Crystal, Space group, Theory, Unit-cell parameter a [angstrom], experiment
TiFe, Pm-3m, RPBE, 2.978, a = 2.976 Å (bcc)